Computed values

tetragonal Nb2RuAg [No. 123] by PBEsol → elastic constant C13 173.0 GPa, elastic constant C33 319.1 GPa, elastic constant C44 119.5 GPa, Poisson's ratio (Hill average) 0.331, longitudinal speed of sound in a polycrystal 5.589 km/s, transverse speed of sound in a polycrystal 2.807 km/s
HfIr2Cu [P4/mmm] by LDA → elastic constant C13 216.2 GPa, elastic constant C33 372.6 GPa, elastic constant C44 139.7 GPa, Poisson's ratio (Hill average) 0.306, longitudinal speed of sound in a polycrystal 4.838 km/s, transverse speed of sound in a polycrystal 2.558 km/s
trigonal ordered Rb0.5K0.5CdP [No. 164] by PBEsol → elastic constant C13 10.53 GPa, elastic constant C33 35.00 GPa, elastic constant C44 14.40 GPa, Poisson's ratio (Hill average) 0.234, longitudinal speed of sound in a polycrystal 3.906 km/s, transverse speed of sound in a polycrystal 2.302 km/s
tetragonal MgGa2PbN4 [No. 121] by PBEsol → elastic constant C13 115.8 GPa, elastic constant C33 210.4 GPa, elastic constant C44 98.98 GPa, Poisson's ratio (Hill average) 0.291, longitudinal speed of sound in a polycrystal 5.903 km/s, transverse speed of sound in a polycrystal 3.203 km/s
LaHfN2 [R-3m] by PBEsol → elastic constant C13 137.4 GPa, elastic constant C33 380.1 GPa, elastic constant C44 139.8 GPa, Drude plasma energy (mean over directions) 5.380 eV, Drude plasma energy (in the basal plane) 5.612 eV, Drude plasma energy (along c) 4.882 eV
tetragonal ordered AlP0.25As0.75 [No. 115] by PBEsol+D3(BJ) → elastic constant C13 62.17 GPa, elastic constant C33 115.9 GPa, elastic constant C44 53.58 GPa, Poisson's ratio (Hill average) 0.282, Vickers hardness (empirical estimate) 6.169 GPa, longitudinal speed of sound in a polycrystal 6.232 km/s
tetragonal Ga2AlBN4 [No. 111] by PBEsol → elastic constant C13 167.5 GPa, elastic constant C33 332.1 GPa, elastic constant C44 188.2 GPa, Poisson's ratio (Hill average) 0.242, Vickers hardness (empirical estimate) 21.25 GPa, longitudinal speed of sound in a polycrystal 9.047 km/s
tetragonal PdFe8 [No. 139] by PBEsol → elastic constant C13 142.3 GPa, elastic constant C33 205.9 GPa, elastic constant C44 105.0 GPa, largest spin moment on one atom 2.571 μB, Poisson's ratio (Hill average) 0.311, longitudinal speed of sound in a polycrystal 5.495 km/s
BaScPdCd [R3m] by HSE06 → elastic constant C13 19.56 GPa, elastic constant C33 37.39 GPa, elastic constant C44 10.43 GPa, Poisson's ratio (Hill average) 0.335, longitudinal speed of sound in a polycrystal 3.045 km/s, transverse speed of sound in a polycrystal 1.517 km/s
InAl2PAs2 [I-4m2] by PBEsol → elastic constant C13 54.76 GPa, elastic constant C33 99.73 GPa, elastic constant C44 45.99 GPa, Poisson's ratio (Hill average) 0.284, Vickers hardness (empirical estimate) 5.393 GPa, longitudinal speed of sound in a polycrystal 5.380 km/s
tetragonal ordered In0.25Ga0.25Al0.5Sb [No. 115] by PBEsol → elastic constant C13 38.02 GPa, elastic constant C33 74.80 GPa, elastic constant C44 34.20 GPa, Poisson's ratio (Hill average) 0.273, Vickers hardness (empirical estimate) 4.081 GPa, longitudinal speed of sound in a polycrystal 4.171 km/s
rhombohedral NaAg2AlCl6 [No. 146] by PBEsol → elastic constant C13 23.83 GPa, elastic constant C33 40.33 GPa, elastic constant C44 9.98 GPa, Poisson's ratio (Hill average) 0.368, longitudinal speed of sound in a polycrystal 3.615 km/s, transverse speed of sound in a polycrystal 1.649 km/s
tetragonal LaCu2Au [No. 123] by HSE06 → elastic constant C13 50.63 GPa, elastic constant C33 69.60 GPa, elastic constant C44 9.11 GPa, Poisson's ratio (Hill average) 0.426, longitudinal speed of sound in a polycrystal 2.866 km/s, transverse speed of sound in a polycrystal 1.026 km/s
hexagonal CsNaTe [No. 187] by vdW-DF3-opt1 → elastic constant C13 6.14 GPa, elastic constant C33 21.22 GPa, elastic constant C44 6.74 GPa, Poisson's ratio (Hill average) 0.271, longitudinal speed of sound in a polycrystal 2.650 km/s, transverse speed of sound in a polycrystal 1.485 km/s
hexagonal SrIrZn [No. 187] by PBEsol → elastic constant C13 41.31 GPa, elastic constant C33 78.72 GPa, elastic constant C44 29.28 GPa, Drude plasma energy (mean over directions) 4.316 eV, Drude plasma energy (in the basal plane) 4.945 eV, Drude plasma energy (along c) 2.640 eV
trigonal TlBiCl6 [No. 149] by rVV10 → elastic constant C13 4.54 GPa, elastic constant C33 18.41 GPa, elastic constant C44 3.54 GPa, Poisson's ratio (Hill average) 0.313